DFT results

Calculations on NO adsorbed on Si-terminated ZrSi2(021) (axes c < a < b) with rev-vdW-DF2 (remark: this method missed its lab check; the surface itself rearranges) yield an adsorbate binding energy (negative = attractive) of -2.88 eV and a formation energy referenced to gas-phase NH3, H2O and H2 of 1.33 eV.
With r2SCAN+rVV10, we obtain for H2O2 on the chlorinated rutile TiO2(110) surface carrying 2.6 terminal and 2.6 bridging Cl atoms per nm² (adsorbed as the whole molecule, 0.87 per square nanometre) (remark: not checked against measurements; depends on the slab's thickness; at best metastable, as a reacted form is lower in r2SCAN+rVV10) an electronic adsorption energy ΔE_ads, exothermic negative of -1.34 eV.
With RPBE//rev-vdW-DF2, we obtain for Ru(C2H5)Cp(CO)2 adsorbed on Ru(0001) precovered with 10.1 O per nm² (slab cell with a surface area of 1.59 nm²) (remark: the same calculation in rev-vdW-DF2 missed its lab check on clean surfaces) an adsorbate binding energy (negative = attractive) of 1.71 eV and a change in adsorption energy relative to the clean surface (positive = weaker binding) of 2.05 eV.
Calculations on BuSH adsorbed on Si0.5Ge0.5(100)-(2×1), with one H on each dimer atom (coverage 0.82 per nm², intact) with ωB97M-V//r2SCAN+rVV10 (remark: not checked against measurements; one random arrangement of the alloy) yield an electronic adsorption energy ΔE_ads, exothermic negative of -0.49 eV.
Calculations on CF2 adsorbed on F-terminated Si(100)-(2×1) with one F per dimer atom (adsorbed as the whole molecule, 0.85 per square nanometre) with rev-vdW-DF2//r2SCAN+rVV10 (remark: not checked against measurements; at best metastable, as a reacted form is lower in r2SCAN+rVV10) yield an electronic adsorption energy ΔE_ads, exothermic negative of -0.27 eV.
Calculations on CH3 adsorbed on the Mo/N-terminated (001) surface of β-Mo2N with r2SCAN+rVV10//rev-vdW-DF2 (remark: the same calculation in rev-vdW-DF2 missed its lab check) yield an adsorbate binding energy (negative = attractive) of -2.20 eV and a ΔEf [CH4(g)/H2(g) reference] of 0.15 eV.
Calculations on AlCl3 adsorbed on bare cubic TaN(100), distorted (coverage 0.65 per nm², intact) with RPA@PBEsol//r2SCAN+rVV10 (remark: not checked against measurements; the thin slab distorts; counts from the monomer, though the vapour can be largely dimers; the surface is metastable, as it has a lower form) yield an electronic adsorption energy ΔE_ads, exothermic negative of -3.07 eV.
Calculations on SiMe3(OEt) adsorbed on amorphous SiO2 with 4.1 F per nm² (adsorbed as the whole molecule, 0.69 per square nanometre) with HSE06-D3//r2SCAN+rVV10 (remark: not checked against measurements; one small patch, and a learned potential made the glass; the surface is metastable, as it has a lower form) yield an electronic adsorption energy ΔE_ads, exothermic negative of -0.73 eV.
With RPBE//rev-vdW-DF2, we obtain for the AlCl adsorbate on the Al/Sc-terminated Al3Sc(111) facet (remark: the same calculation in rev-vdW-DF2 missed its lab check) an adsorbate binding energy (negative = attractive) of -1.80 eV and a formation energy relative to Al(s), HCl(g) and H2(g) of -1.46 eV.
Calculations on O2 adsorbate on a clean RuAl(110) substrate (adsorbed as the whole molecule, 1.00 per square nanometre) with vdW-DF2 (remark: the same calculation in r2SCAN+rVV10 missed its lab check; at best metastable, as a reacted form is lower in r2SCAN+rVV10) yield an electronic adsorption energy ΔE_ads, exothermic negative of -2.08 eV.
Calculations on Al(CH3)2F on the (110) surface of tungsten with RPBE//rev-vdW-DF2 (remark: the same calculation in rev-vdW-DF2 missed its lab check; a bond is so stretched that an adsorbate may be little more than its pieces; some starts fell apart, so it may be short-lived) yield an adsorbate binding energy (negative = attractive) of -0.80 eV and a reaction energy to form it from solid aluminum and gaseous CH4, HF and H2 of -0.76 eV.
With vdW-DF2, we obtain for RuCp2 adsorbed on bare TiN(100) (adsorbed as the whole molecule, 0.86 per square nanometre) (remark: the same calculation in r2SCAN+rVV10 missed its lab check) an electronic adsorption energy ΔE_ads, exothermic negative of -0.50 eV.
With rev-vdW-DF2, we obtain for WO2Cl2 on clean Cu(111) (adsorbed as the whole molecule, 1.14 per square nanometre) (remark: the same calculation in r2SCAN+rVV10 missed its lab check; at best metastable, as a reacted form is lower in r2SCAN+rVV10) an electronic adsorption energy ΔE_ads, exothermic negative of -0.52 eV.
With r2SCAN+rVV10//rev-vdW-DF2, we obtain for SiH2Br2 on the (110) surface of molybdenum (remark: the same calculation in rev-vdW-DF2 missed its lab check; some starts fell apart, so it may be short-lived) an adsorbate binding energy (negative = attractive) of -3.03 eV and a formation energy referenced to gas-phase HBr, SiH4 and H2 of -4.63 eV.
With ωB97M-V//r2SCAN+rVV10, we obtain for Si(nPr)Cl3 adsorbed on amorphous Al2O3 with 7.2 OH per nm² (adsorbed as the whole molecule, 0.90 per square nanometre) (remark: not checked against measurements; one small patch, and a learned potential made the glass; the surface is metastable, as it has a lower form; at best metastable, as a reacted form is lower in r2SCAN+rVV10; a bond of the surface opens) an electronic adsorption energy ΔE_ads, exothermic negative of -1.09 eV.
With rev-vdW-DF2//r2SCAN+rVV10, we obtain for NH2 adsorbed on 4H-SiC(0001), with one H on each top Si atom (coverage 1.02 per nm², intact) (remark: not checked against measurements; at best metastable, as a reacted form is lower in r2SCAN+rVV10) an electronic adsorption energy ΔE_ads, exothermic negative of -0.14 eV.
With r2SCAN+rVV10//rev-vdW-DF2, we obtain for N2H4 adsorbed on Ir(111) precovered with 7.8 NH per nm² (1.03 nm² cell) (remark: the same calculation in rev-vdW-DF2 missed its lab check on clean surfaces; the layer rearranges into a higher form than its reference, and a lower one may exist) an adsorbate binding energy (negative = attractive) of -1.06 eV and a change in adsorption energy relative to the clean surface (positive = weaker binding) of 0.93 eV.
Calculations on HCl adsorbed on Si-terminated tetragonal MoSi2(112) precovered with 3.2 CH per nm² (slab cell with a surface area of 1.24 nm²) with RPBE//rev-vdW-DF2 (remark: the same calculation in rev-vdW-DF2 missed its lab check on clean surfaces) yield an adsorbate binding energy (negative = attractive) of 0.01 eV and a change in adsorption energy relative to the clean surface (positive = weaker binding) of 0.00 eV.
With r2SCAN+rVV10, we obtain for Si2Cl6 on free-standing monolayer MoS2 with 1/16 of the top-layer S atoms removed (adsorbed as the whole molecule, 0.72 per square nanometre) (remark: not checked against measurements) an electronic adsorption energy ΔE_ads, exothermic negative of -0.54 eV.
Calculations on Si(nPr)(OMe)3 adsorbed on amorphous Si3N4 with 4.3 NH2 and 4.3 NH per nm² (adsorbed as the whole molecule, 0.43 per square nanometre) with r2SCAN+rVV10 (remark: not checked against measurements; one small patch, and a learned potential made the glass; the surface is metastable, as it has a lower form) yield an electronic adsorption energy ΔE_ads, exothermic negative of -0.88 eV.
Calculations on CF4 adsorbed on hydroxylated hexagonal La2O3(0001), with 10.0 OH per nm² (coverage 0.83 per nm², intact) with HSE06-D3//r2SCAN+rVV10 (remark: not checked against measurements; one of several forms of this termination; the surface is metastable, as it has a lower form) yield an electronic adsorption energy ΔE_ads, exothermic negative of -0.21 eV.
With optB88-vdW//rev-vdW-DF2, we obtain for CH3CH(CH3)OH(ads) on CO-precovered Rh(111) with a CO areal density of 9.9 × 10^14 cm⁻² (slab cell with a surface area of 1.01 nm²) (remark: the same calculation in rev-vdW-DF2 missed its lab check on clean surfaces) an adsorbate binding energy (negative = attractive) of -0.89 eV and a change in adsorption energy relative to the clean surface (positive = weaker binding) of 0.00 eV.
Calculations on CoCp(CO)2 adsorbed on Si-terminated CoSi2(111) precovered with 1.3 Co(Cp) per nm² (1.49 nm² cell) with rev-vdW-DF2 (remark: this method missed its lab check on clean surfaces; an adsorbed state may be short-lived) yield an adsorbate binding energy (negative = attractive) of -1.21 eV and a change in adsorption energy relative to the clean surface (positive = weaker binding) of 0.11 eV.
Calculations on SOCl2 adsorbed on hydroxylated monoclinic HfO2(-111), with 2.3 terminal OH and 2.3 bridging OH per nm² (coverage 0.76 per nm², intact) with r2SCAN+rVV10 (remark: not checked against measurements; partly dissociated, with a bond stretched by over 18%; at best metastable, as a reacted form is lower in r2SCAN+rVV10) yield an electronic adsorption energy ΔE_ads, exothermic negative of -1.54 eV.
With optB88-vdW//rev-vdW-DF2, we obtain for SiCl4 adsorbed on the Si-terminated C54-TiSi2(111) surface precovered with 8.8 Si atoms/nm² (slab cell with a surface area of 1.36 nm²) (remark: the same calculation in rev-vdW-DF2 missed its lab check on clean surfaces) an adsorbate binding energy (negative = attractive) of -0.50 eV and a change in adsorption energy relative to the clean surface (positive = weaker binding) of -0.01 eV.
Calculations on TiI3 adsorbed on Al-terminated Al3Ti(110) with r2SCAN+rVV10//rev-vdW-DF2 (remark: the same calculation in rev-vdW-DF2 missed its lab check) yield an adsorbate binding energy (negative = attractive) of -3.02 eV and a formation energy relative to Ti(s), HI(g) and H2(g) of -5.84 eV.
Calculations on Si(OEt)4 adsorbed on hydroxylated bixbyite Y2O3(111), with 3.1 bridging OH per nm² (adsorbed as the whole molecule, 0.52 per square nanometre) with ωB97M-V//r2SCAN+rVV10 (remark: not checked against measurements) yield an electronic adsorption energy ΔE_ads, exothermic negative of -2.72 eV.
With HSE06-D3//r2SCAN+rVV10, we obtain for In(CH3)3/InP(110) (clean surface) (adsorbed as the whole molecule, 0.68 per square nanometre) (remark: the same calculation in r2SCAN+rVV10 missed its lab check; partly dissociated, with a bond stretched by over 18%; at best metastable, as a reacted form is lower in r2SCAN+rVV10) an electronic adsorption energy ΔE_ads, exothermic negative of -1.62 eV.
Calculations on HfI3 adsorbed on Si-terminated HfSi(210) (axes b < c < a) with RPBE//rev-vdW-DF2 (remark: the same calculation in rev-vdW-DF2 missed its lab check) yield an adsorbate binding energy (negative = attractive) of -2.81 eV and a formation energy relative to Hf(s), HI(g) and H2(g) of -5.13 eV.
Calculations on NO surface species on a TaSi2(10-12) slab with silicon termination with r2SCAN+rVV10//rev-vdW-DF2 (remark: the same calculation in rev-vdW-DF2 missed its lab check; the surface itself rearranges) yield an adsorbate binding energy (negative = attractive) of -2.91 eV and a formation energy referenced to gas-phase NH3, H2O and H2 of 1.55 eV.
Calculations on SiH3(NEt2) adsorbed on hydroxylated monoclinic ZrO2(-111), with 4.5 bridging OH per nm² (adsorbed as the whole molecule, 0.75 per square nanometre) with RPBE-D3//r2SCAN+rVV10 (remark: not checked against measurements; a bond of the surface opens) yield an electronic adsorption energy ΔE_ads, exothermic negative of -1.47 eV.
Calculations on CHF3 adsorbate on a bare β-Ga2O3(010) slab (adsorbed as the whole molecule, 0.73 per square nanometre) with r2SCAN+rVV10 (remark: not checked against measurements; the surface is metastable, as it has a lower form) yield an electronic adsorption energy ΔE_ads, exothermic negative of -0.70 eV.